1. bare NiSi(010), in the setting Pnma, whose b is the shortest axis, surface Ni atom (bonded to 4 Si, and to Br of the adsorbate; 0.2 Å above the adsorbate-free surface's top heavy atom) beside reacted SiBr4 (split into Br3Si (on Ni and Si) and Br (on Si)), coverage 0.89 per nm²: r2SCAN ΔSCF on r2SCAN+rVV10 geometries (remark: its lab check passed, but had no case like this; the thin slab distorts; the surface is metastable, as it has a lower form; its calibration, in a metal, may not carry over; other products may be lower) Ni 2p3/2 BE (vs. EF, one-point calibration to experiment) 852.89 eV
2. pristine NiAl(110), surface Ni atom (bonded to 6 Al and 4 Ni, and to Mo of the adsorbate; 0.2 Å below the adsorbate-free surface's top heavy atom) beside intact adsorbed MoOCl4, adsorption density 1.08 nm⁻²: RPBE ΔSCF on r2SCAN+rVV10 geometries (remark: its lab check passed, but had no case like this; may be in another magnetic state; at best metastable, as a reacted form is lower) Ni 2p3/2 BE (vs. EF, one-point calibration to experiment) 852.82 eV, Ni 2p3/2 core-level shift with respect to the substrate line -0.05 eV
3. gaseous bis(1-dimethylamino-2-methyl-2-propoxo)nickel (Ni(dmamp)2), Ni atom (bonded to 2 O and 2 N), molecule in isolation: HSE06 ΔSCF on r2SCAN+rVV10 geometries (remark: its lab check passed, but lacked some of these elements; its calibration, in a metal, may not carry over; functionals disagree widely; less sure for a transition metal in a compound) vacuum-referenced Ni 2p3/2 core-level binding energy calibrated against one experimental peak 860.15 eV
4. adsorbate-free Ni(111), surface Ni atom (bonded to 9 Ni; level with the surface's top heavy atom; one of 16 alike): RPBE ΔSCF on r2SCAN+rVV10 geometries (remark: its calibration, in a metal, may not carry over; about the mean of a spin-split line) Ni 2p3/2 BE (vs. EF, one-point calibration to experiment) 851.73 eV